{"compound": "Cu3NaSe2", "space_group": "C2/m", "system": "temperature: 300, doping: 18", "method": "a constant relaxation time in r²SCAN with spin-orbit coupling", "Seebeck coefficient at room temperature and an electron concentration of 10¹⁸ cm⁻³ in the constant relaxation time approximation [μV K⁻¹]": -155}